First-principles data

r2SCAN-D4//ωB97X-D3(BJ) gives the product complex of the gas-phase protolysis Cu(P(CH3)3)Cp + N2H4 → Cu(P(CH3)3)(NH2NH) + CpH (singlet state) (remark: not checked against measurements) a relative enthalpy at 298 K (vs. separated reactants) of 46.2 kJ/mol.

PBE0-D3(BJ)//ωB97X-D3(BJ) predicts that the product complex of the gas-phase ligand exchange Ti(CH3)3I + Al(CH3)3 → Ti(CH3)4 + Al(CH3)2I (singlet) (remark: not checked against measurements) has a relative enthalpy at 298 K (vs. separated reactants) of -30.8 kJ/mol.

PBE0-D3(BJ)//ωB97X-D3(BJ) predicts that the product complex of the vapor-phase ligand redistribution SiH2Br2 + AlH3 → SiH3Br + AlH2Br (singlet state) (remark: not checked against measurements) has a relative enthalpy at 298 K (vs. separated reactants) of -114.5 kJ/mol.

PW6B95-D3(BJ)//ωB97X-D3(BJ) gives the product-side complex along the gas-phase abstraction path from TiF4 + GeH3 to TiF3 + GeH3F (spin multiplicity 2) (remark: not checked against measurements) a relative enthalpy at 298 K (vs. separated reactants) of -60.1 kJ/mol.

PBE0-D3(BJ)//ωB97X-D3(BJ) gives the product complex of the vapor-phase ligand redistribution In(C2H5)(CH3)2 + Zn(C2H5)2 → In(C2H5)2(CH3) + Zn(C2H5)(CH3) (singlet state) (remark: not checked against measurements) a relative enthalpy at 298 K (vs. separated reactants) of -31.8 kJ/mol.

PW6B95-D3(BJ)//ωB97X-D3(BJ) predicts that the product complex of the gas-phase ligand exchange Cu(dmap)2 + SiH(CH3)3 → CuH(dmap) + Si(CH3)3(OCH(CH2N(CH3)2)(CH3)) (doublet; dmap: 1-dimethylamino-2-propoxide) (remark: not checked against measurements) has a relative enthalpy at 298 K (vs. separated reactants) of -49.5 kJ/mol.

ωB97M-V//ωB97X-D3(BJ) gives the product complex of the gas-phase abstraction Rh(Me-amd)(CO)2 + O → Rh(CH3NC(CH3)NCH2)(CO)2 + OH (triplet; Me-amd: N,N'-dimethylacetamidinate) (remark: not checked against measurements) a relative enthalpy at 298 K (vs. separated reactants) of -191.8 kJ/mol.

PBE0-D3(BJ)//ωB97X-D3(BJ) gives the product complex of the gas-phase abstraction Al(N(CH3)2)3 + NH2 → Al(CH3NCH2)(N(CH3)2)2 + NH3 (spin multiplicity 2) (remark: not checked against measurements) a relative enthalpy at 298 K (vs. separated reactants) of -174.6 kJ/mol.